InIr$_2$Sc (Fm$\bar{3}$m) was studied in RPA@r²SCAN, where its formation energy per atom equals -0.72 eV per atom.
Within GGA-PBEsol, TlSr (Pm$\bar{3}$m) (remark: without LO-TO splitting) is found to have an ω$_{max}$(Γ) of 92 cm⁻¹.
ZnAuCsSe$_2$ (Cmme) was studied in DSH, where its calculated band gap equals 3.47 eV.
AlIn$_2$Y$_2$N$_5$ (R$\bar{3}$m) was studied in GGA-PBEsol (remark: without LO-TO splitting), where its ω$_{max}$(Γ) equals 622 cm⁻¹.